{"formula": "VTiCl6", "sg": "C2/m", "case": "Zr_V defect, on 1 of 4 sublattice sites", "xc": "rVV10", "substitutional energy [eV]": -2.20}